crystal, symmetry, case, theory, theoretical band gap [eV]
Sr4GaSi3, Pmm2, +0.5% uniaxial strain along [001], DFT-PBEsol, 0.00
Ba2CaSe6Ta, C2/m, -, DFT-HSE06, 0.00
ordered Hg0.5Cd0.5S0.5Se0.5, P3m1, lattice fixed to that of HgZnSSe, DFT-PBEsol, 0.00
Cs2BaZn2Se4, C2/m, -, DFT-HSE06, 2.74
Ga2S2Te, I41md, -0.5% uniaxial strain along [100], DFT-HSE06, 3.07
CdGa4Se7, C2/c, -, evGW0@r2SCAN, 1.15
CdI3Li, C2/m, -, HSE06+D3(BJ), 3.55
MnFeCo2Ni4, Pmm2, -1.5% biaxial strain in the (001) plane, revTPSS, 0.00